According to PBEsol, Ba3 O8 Sb2 in R-3m, no. 166 (biaxial ε∥ = -2.4%, (0001) plane) has an average volume per atom of 16.6 Å3/atom.